Calculated properties

| Compound | Space group | System | Method | Result | measured |
|---|---|---|---|---|---|
| KSnAs | P63mc | (10-10) surface, 3.6 Å film | HSEsol | ionization energy 4.63 eV | - |
| cobalt nickel silicide (CoNi2Si6) | P-3m1 | Ge-for-Si substitution (Ge_Si) (next to 3 Co, 1 Ni and 6 Si), 1 in 24 | GGA-PBEsol | lattice parameter a 3.776 Å; unit-cell parameter c 9.344 Å; mean dopant-site bond length (CN = 10) 2.547 Å; ΔV/V (per-atom volumes) 0.723 % | - |
| LiCo3Fe3Si2Ge2 | R3m | - | GGA-PBEsol | electronic DOS in a window of about ±0.4 eV centered on the Fermi energy 0.789 states/eV per atom; spin polarization P close to the Fermi level -40.38 %; maximum site-projected spin moment 1.800 μB | - |
| magnesium metavanadate | C2/m | neutral vanadium vacancy defect (Va_V), 27-atom cell, from the pure elements | GGA-PBE | E_form 10.69 eV | - |
| (100) α-PbO2-type germanium dioxide surface | - | 4.3 Å film | rigid-ion Morse (force field) | surface energy 2.71 J/m^2 | - |
| InGaN2 | R3m | - | GGA-PBE | lattice parameter a 3.392 Å; unit-cell parameter c 16.73 Å; mass density 6.352 g/cm^3; average nearest-neighbor distance ⟨dNN⟩ 2.016 Å; shortest interatomic distance 1.943 Å | - |
| (010) cadmium orthosilicate surface | Pbam | 4.9 Å film | LDA | theoretical smallest direct gap 0.515 eV | - |
| tin disulfide | I-42d | - | HSE06@PBE | theoretical band gap 2.90 eV | SnS2 (P-3m1): band gap 2.28 eV (single crystal, 300 K, indirect, XPS and IPES) |